bare GaN(10-10), surface Ga atom (bonded to 3 N, and to F of the adsorbate; level with the adsorbate-free surface's top heavy atom) beside reacted HF (split into F (on Ga) and H (on N)), coverage 1.01 per nm² by r2SCAN ΔSCF on r2SCAN+rVV10 geometries (remark: its lab check passed, but had no case like this; its calibration, in a metal, may not carry over; other products may be lower) → Ga 2p3/2 XPS peak position on a binding-energy scale zeroed at the adsorbate-free surface's vacuum level and calibrated with one measured line 1121.96 eV
gaseous Si(OtBu)3⁻, singlet, anion of: tris(tert-butoxo)silicon by ωB97X-D3(BJ) → distance from the Si centre to the nearest ligand O atom 1.718 Å, longest centre–ligand distance r_max(Si–O) 1.765 Å, θ_min(O–Si–O) 94 deg, largest O–Si–O bond angle 102 deg
gaseous IrH(chd), name: (1,3-cyclohexadiene)hydridoiridium by ωB97M-V//ωB97X-D3(BJ) → energy of the optimised cation relative to the vertically ionised molecule -0.29 eV, E(anion, optimized) − E(anion, neutral geometry) -0.17 eV
YF3 bulk in Pnma, etch reaction YF3(s) + 2 HCl(g) → YFCl2(g) + 2 HF(g) by r2SCAN+rVV10 → energy change of the overall reaction per etched atom 4.86 eV
HF* + * → F* + H* on Ir(211), with * a surface site by optB88-vdW//rev-vdW-DF2 (remark: not checked against measurements) → energy of reaction with all species adsorbed separately -0.84 eV
electron-impact production of O⁺ from gaseous NbO with neutral Nb and 2 free electrons in the final state by ωB97M-V//ωB97X-D3(BJ) (remark: not checked against measurements) → reaction threshold energy from thermochemistry at 0 K 21.16 eV
amorphous InGaZnO4 (cooled at 3 K/ps), O atom (bonded to 1 In, 1 Ga and 1 Zn; 2.87 Å from the defect) at an O vacancy (charge 0; the missing O was bonded to 2 In and 1 Zn; nearest metals Zn at 1.6 Å, In at 1.9 Å, In at 1.9 Å, Ga at 3.3 Å and Zn at 3.6 Å) by r²SCAN (remark: not checked against measurements; a learned potential made the glass; with the core hole its sign may differ) → initial-state O 1s core-level binding energy shift relative to the O average in the defect-free film -0.41 eV, ΔE_B(O 1s, initial state) with respect to the same site in the defect-free cell 0.12 eV
Ge-alloyed polar Pca2₁ Hf0.5Zr0.5O2 with Ge on 6.25% of cation sites, ε = 0% (biaxial), (111) film, Hf15Zr15Ge2O64 SQS supercell, uniform P reversal along the tetragonal-mediated path by r²SCAN (remark: not checked against measurements) → ferroelectric switching energy barrier 29.9 meV per formula unit, relative energy of the reversed state (initial state = 0, dopants not redistributed) 9.6 meV per formula unit, P_s = ΔP/2 along the c axis 41.9 μC cm⁻²